Formula & Symmetry & System & Theory & Remark & ω_max(Γ) [1/cm] & experiment \\
\hline
Cd4Zn3S6Se & R3m & -0.5% biaxial strain in the (0001) plane & Stillinger-Weber (force field) & without LO-TO splitting & 448 & - \\
Pb2Zn3S3Se2 & R3m & on the lattice of Hg2Zn3S3Se2 & r2SCAN & without LO-TO splitting & 330 & - \\
cristobalite-type GeO2 & P41212 & +2.25% uniaxial strain parallel to [100] & r2SCAN & without LO-TO splitting & 954 & unstrained GeO2 (rutile, P42/mnm): highest zone-centre phonon = 870 cm⁻¹ (B2g Raman) \\
InAuSb2 & Cmmm & - & PET-MAD-S 1.6 (machine-learned potential) & without LO-TO splitting & 152 & - \\
IrLa4Ru & Cmmm & - & PBEsol & without LO-TO splitting & 169 & - \\
VRh & Cmmm & +4.5% biaxial strain in the (100) plane & HISS & without LO-TO splitting & 353 & - \\
Ta4Mo & R-3m & +1.5% uniaxial strain along [11-20] & PBEsol & without LO-TO splitting & 207 & - \\
Mg4PtPdGe2 & P-6m2 & - & PET-OMat-S (machine-learned potential) & without LO-TO splitting & 308 & - \\
AlGeP & P3m1 & - & PBEsol & without LO-TO splitting & 432 & - \\
Al2In3P4Sb & Imm2 & -1.6% uniaxial strain parallel to [100] & r2SCAN & without LO-TO splitting & 417 & - \\
Fe2Nb9Ru & C2/m & - & SevenNet-0 (machine-learned potential) & without LO-TO splitting & 181 & - \\
Hf2Au3Zn & P4mm & - & MACE-MPA-0 (machine-learned potential) & without LO-TO splitting & 164 & - \\
HfRuSc4 & P4/mmm & - & PBEsol & without LO-TO splitting & 288 & - \\
Zr2Ti2C3 & R-3m & - & PBEsol & without LO-TO splitting & 608 & - \\
ordered Sn0.5Ge0.5Se2 & I-4 & - & r2SCAN & without LO-TO splitting & 282 & - \\
Ga3Y & Pm-3m & - & r2SCAN & without LO-TO splitting & 212 & - \\
MoSi2-type AlAu2 & - & - & optB88-vdW & without LO-TO splitting & 172 & - \\
BaGe2Sn3 & P6/mmm & - & PBEsol & without LO-TO splitting & 134 & - \\
BiCdLi2MgSb & Pmm2 & - & PBEsol & without LO-TO splitting & 310 & - \\
Lu2O5Ti & C2/c & - & r2SCAN & without LO-TO splitting & 719 & - \\
Na2SnSTe2 & P3m1 & - & HSE06 & without LO-TO splitting & 244 & - \\
Ag2S3Si & Cc & -2% uniaxial strain parallel to [010] & PBEsol & without LO-TO splitting & 564 & - \\
Pb5CdS6 & C2/m & - & PET-OMAD-S (machine-learned potential) & without LO-TO splitting & 237 & - \\
AgNaSe6Sr2Y2 & Amm2 & - & HSE06 & without LO-TO splitting & 280 & - \\
MoN3Ta2 & R32 & +2% axial strain along [0001] at fixed cross-section & PET-MAD-S 1.6 (machine-learned potential) & without LO-TO splitting & 512 & - \\
Ga5Ti3 & Pmmm & - & PET-MAD-S 1.6 (machine-learned potential) & without LO-TO splitting & 288 & - \\
GePtSi & P-62m & - & PET-OMat-S (machine-learned potential) & without LO-TO splitting & 316 & - \\
ordered In0.5Al0.5S & I4/mcm & - & PBEsol & without LO-TO splitting & 507 & - \\
TaNbSi3As & Cm & on the lattice of TaNbAsP3 & PBEsol & without LO-TO splitting & 407 & - \\
AlAsB2P2 & Imm2 & - & r2SCAN & without LO-TO splitting & 713 & - \\
Ta2AlC MAX phase & P63/mmc & - & HSE03 & without LO-TO splitting & 691 & - \\
MgPb6Se7 & I4/mmm & - & r2SCAN & without LO-TO splitting & 264 & - \\